First-principles data

formula, symmetry, functional, valence spin splitting [meV], valence spin splitting coefficient α [eV Å], conduction spin splitting [meV], conduction spin splitting coefficient α [eV Å]
RbYF4, Cmcm, r2SCAN + SOC, 0.00, 0.00, 0.00, 0.00
B-vanadia, "C2/c, monoclinic", r2SCAN + SOC, 0.00, 0.00, 0.00, 0.00
Fr3Sr2F7, I4/mmm, r2SCAN + SOC, 0.00, 0.00, 0.00, 0.00
CdTlRbO2, "C2/m, monoclinic", r2SCAN + SOC, 0.00, 0.00, 0.00, 0.00